transition-state theory on HSE06-D3(BJ)//r2SCAN+rVV10 run on hydroxylated m-ZrO2(-111) with 4.5 × 10¹⁴ bridging OH/cm², reaction O-H* + Ru(tmm)(CO)3 → O-Ru(CO)3(tmm·H)* (Ru(tmm)(CO)3 = tricarbonyl(trimethylenemethane)ruthenium) at a full inhibitor layer of trimethoxy(propyl)silane (bound by Si(nPr)(OMe)3 + H* → SiC5H13O2* + CH4O; 2.3 per nm²), 1.33 nm² surface unit cell, gas-phase pressure of 10 Pa (remark: not checked against measurements; from a constrained structure, not a true saddle; with estimated vibrations) finished: Arrhenius activation energy at 250 °C, relative to the adsorbed state = 3.76 eV, log10(k/s⁻¹) from the adsorbed state at 250 °C = -23.0, log10 of the reactive uptake coefficient at 250 °C = -36.1
harmonic transition-state theory on rev-vdW-DF2 run on the reaction SiBrCl* → SiCl* + Br* on Si-terminated C49-TiSi2(021) (axes a < c < b) (remark: this method missed its lab check on barriers; the surface itself rearranges; no saddle, as the path falls straight to the products) finished: log10 of the forward rate constant in s⁻¹ at 200 °C = 11.7, log10 of the forward rate constant in s⁻¹ at 300 °C = 11.9, log10 of the forward rate constant in s⁻¹ at 400 °C = 12.0, log10 of the reverse rate coefficient in s⁻¹ per surface site at 300 °C, for unit coverages of the reacting species = 4.9
rev-vdW-DF2 run on H2O adsorbed on Ru(0001) in the presence of 1.3 preadsorbed ethylbenzene molecules per nm², 1.59 nm² cell, PhEt: ethylbenzene finished: minimum adsorbate–surface O–Ru distance = 2.37 Å, intra-adsorbate O–H bond length = 0.99 Å
RPBE on r2SCAN geometries run on substitutional tin on an tungsten site in a-W4N, averaged over sites (remark: not checked against measurements; a learned potential made the glass) finished: energy of substitution with Sn and W chemical potentials taken from the bulk elements = 1.18 eV
r2SCAN on HSE06 geometries run on α-quartz SiO2 (P3221), Y on Si's site, charge 0, spin 1/2, about C1 symmetry, nucleus: O with 1 Si at 1.67 Å and 1 Y at 2.59 Å, with the most spin finished: ¹⁷O NQCC = -14.3 MHz, spin-up minus spin-down electron count in the atom's Voronoi cell = 0.855 electrons
r2SCAN ΔSCF run on amorphous indium gallium zinc oxide with an atomic ratio of In:Ga:Zn = 1:4:1, O atom (neighbours Ga at 1.83 Å (which has 4 O), Ga at 1.87 Å (5 O), Ga at 2.01 Å (6 O)), defect-free, melt-quenched sample 2 (remark: not checked against measurements; a learned potential made the glass) finished: O 1s XPS binding energy shift vs. the mean over O atoms in the defect-free film = -0.18 eV
DFT-HSE06 run on wurtzite aluminium nitride, zirconium atom occupying an aluminum lattice site (ZrAl), defect charge of +1 finished: on-site spring constant k_min of zirconium in the most compliant direction = 25.2 eV/Å², intermediate principal on-site spring constant k_mid of zirconium = 32.7 eV/Å², maximum principal value of the onsite force-constant tensor Φii of the zirconium atom = 32.7 eV/Å²
PBE0-D3(BJ) on r2SCAN+rVV10 geometries run on organosilica glass (SiCOH) with Si:CH3 = 3:2 (model composition Si27C18O45H54), reaction Si-CH3 + CH3OH → Si-OCH3 + CH4 of one molecule with one Si-CH3 bond, single typical site: bond length 1.85 Å, Si under attack with 3 O and 1 C neighbors, departing C with 3 H and 1 Si neighbors and angles to the bond of 111°, 111° and 111° (remark: not checked against measurements; the glass is a bond-switching model) finished: E(pre-reaction complex) − E(empty glass) − E(free molecule) = -0.40 eV
r2SCAN+rVV10 run on monolayer GeS (SnS type), at -2% biaxial strain, uniform polarization reversal at fixed lattice, at the transition state (remark: not checked against measurements) finished: minimum Ge–S distance for 5-fold coordinated Ge = 2.33 Å, max d(Ge-S) for CN(Ge) = 5 = 3.28 Å
RPBE run on adsorbed Ag cluster of size n = 5 on Ti(0001), putative global minimum, unreacted with the surface (remark: the same calculation in r2SCAN+rVV10 missed its lab check; the slab's magnetism may be an artefact) finished: average adatom–adatom binding energy per atom of the cluster, isolated-adatom reference (positive = attractive) = 0.05 eV, energy per atom relative to the bulk metal = -0.44 eV, E_bind per atom, free-atom reference (positive = stable) = 2.46 eV, ΔE of fission into supported clusters of size 3 and 2 = -0.01 eV
ωB97M-V//ωB97X-D3(BJ) run on pre-reaction complex of the gas-phase ligand exchange ScCl3 + Al(CH3)3 → Sc(CH3)Cl2 + Al(CH3)2Cl, singlet state (remark: not checked against measurements) finished: H(298 K) − ΣH(free reactants, 298 K) = -79.0 kJ/mol
transition-state theory on RPBE//r2SCAN+rVV10 run on clean Si0.5Ge0.5(001)-(2×1) surface of a layer commensurate with the silicon lattice (−2.0% in-plane strain), reaction AsH3(g) → AsH2* + H* (dissociative adsorption; AsH2 goes to the Ge atom and H to the Si atom) at the two atoms of one dimer (bare Si and bare Ge), 2.36 nm² surface cell (remark: r2SCAN+rVV10 missed its lab check on barriers; a higher saddle may lie on the way; one random arrangement of the alloy; the adsorbed state is at another site) finished: log10 k (s⁻¹) for barrier crossing from the adsorbed state, 400 °C = 5.8, log10 k (s⁻¹) for barrier crossing from the adsorbed state, 600 °C = 7.6, log10 k (s⁻¹) for barrier crossing from the adsorbed state, 800 °C = 8.6, log10 k (s⁻¹) for barrier crossing from the adsorbed state, 1000 °C = 9.4